amorphous In-Ga-Zn-O (In:Ga:Zn = 1:3:6), Ga atom (bonded to 4 O; 2.53 Å from the defect) at interstitial H (charge -1; as H on metal; nearest metals Zn at 1.6 Å, Zn at 1.8 Å, Ga at 2.5 Å, Zn at 3.1 Å and Zn at 3.3 Å); LAK on r²SCAN geometries (remark: such values missed their lab check; a learned potential made the glass; usually not the lowest form at this charge); ⁷¹Ga quadrupole coupling constant (C_Q) -21.4 MHz
amorphous In-Ga-O with In:Ga = 1:5, Ga atom (bonded to 5 O; to 4 O without the defect; 3.68 Å from the defect) at an O vacancy holding one H (charge +1; as H on metal; the missing O was bonded to 3 Ga; nearest metals Ga at 1.8 Å, Ga at 2.0 Å, Ga at 2.1 Å, Ga at 3.1 Å and Ga at 3.6 Å); LAK on r²SCAN geometries (remark: such values missed their lab check; a learned potential made the glass); ⁷¹Ga quadrupole coupling constant (C_Q) 29.0 MHz
Ga2O3 with an amorphous structure, Ga atom (bonded to 4 O; 3.34 Å from the defect) (the higher in coupling of 2 such) at an O vacancy (charge 0; the missing O was bonded to 3 Ga; nearest metals Ga at 1.4 Å, Ga at 1.5 Å, Ga at 2.3 Å, Ga at 3.3 Å and Ga at 3.3 Å); LAK on r²SCAN geometries (remark: such values missed their lab check; a learned potential made the glass); ⁷¹Ga quadrupole coupling constant (C_Q) 11.9 MHz
amorphous In-Ga-O with In:Ga = 2:1, Ga atom (bonded to 5 O; 3.54 Å from the defect) at an O vacancy holding one H (charge -1; as H on metal; the missing O was bonded to 3 In and 1 Ga; nearest metals In at 1.9 Å, Ga at 2.1 Å, In at 2.1 Å, In at 2.6 Å and In at 3.3 Å); LAK on r²SCAN geometries (remark: such values missed their lab check; a learned potential made the glass; the structure isn't a minimum in HSE06; it may ionize in a larger cell; metals trap two of the electrons, and in HSE06 such forms are almost never as stable as charge +1); ⁷¹Ga quadrupole coupling constant (C_Q) 15.7 MHz
amorphous Ga-Zn-O with Ga:Zn = 2:1, Ga atom (bonded to 4 O; 2.48 Å from the defect) at interstitial H (charge -1; as a hydroxyl; nearest metals Zn at 2.3 Å, Ga at 2.4 Å, Ga at 2.5 Å, Ga at 2.7 Å and Ga at 2.8 Å); r²SCAN (remark: such values missed their lab check; a learned potential made the glass; metals trap two of the electrons; includes a lasting rearrangement of the glass); ⁷¹Ga quadrupole coupling constant (C_Q) -28.5 MHz; asymmetry parameter η of the electric field gradient tensor 0.10
amorphous In-Ga-Zn-O (In:Ga:Zn = 3:1:1), Ga atom (bonded to 4 O; 3.19 Å from the defect) at interstitial H (charge -1; as H on metal; nearest metals In at 1.8 Å, In at 2.0 Å, Ga at 3.2 Å, Zn at 3.3 Å and Ga at 3.5 Å); r²SCAN (remark: such values missed their lab check; a learned potential made the glass; usually not the lowest form at this charge); ⁷¹Ga quadrupole coupling constant (C_Q) 15.7 MHz; asymmetry parameter η of the electric field gradient tensor 0.72
amorphous In-Ga-Zn-O (In:Ga:Zn = 4:1:1), Ga atom (bonded to 4 O at 1.83 to 1.94 Å), pristine structure from quench run 6; r²SCAN (remark: such values missed their lab check; a learned potential made the glass; the sign means little, as η is near 1); ⁷¹Ga quadrupole coupling constant (C_Q) 16.7 MHz; asymmetry parameter η of the electric field gradient tensor 0.98
amorphous Ga-Zn oxide (Ga:Zn = 1:1), Ga atom (bonded to 4 O; 3.68 Å from the defect) at an O vacancy (charge +2; the missing O was bonded to 2 Ga and 1 Zn; nearest metals Ga at 3.0 Å, Zn at 3.0 Å, Ga at 3.0 Å, Ga at 3.0 Å and Ga at 3.7 Å); LAK on r²SCAN geometries (remark: such values missed their lab check; a learned potential made the glass; includes a lasting rearrangement of the glass); ⁷¹Ga quadrupole coupling constant (C_Q) -16.4 MHz